We ran r²SCAN on glassy Mo<sub>74</sub>Ti<sub>21</sub>Zr<sub>5</sub> (remark: a learned potential made the glass) and found that its mass density (ρ) is 8.581 g/cc, its mean coordination is 12.9, its average bond length is 2.906 Å and its formation energy per atom is 0.207 eV per atom.
We ran r²SCAN on Si<sub>0.66</sub>Zr<sub>0.19</sub>La<sub>0.15</sub>O<sub>x</sub>N<sub>y</sub> glass (N/(N+O) = 0.59) (remark: a learned potential made the glass) and found that its dielectric constant κ (static) is 14.1.